Simulation summary

rMS-RPBEl gives Ge6SSeTe4 (P3m1) (-2% biaxial strain in the (0001) plane) (remark: doubtful: the gap is so narrow that the bands may be crossed or inverted) a calculated Eg (direct) of 0.639 eV.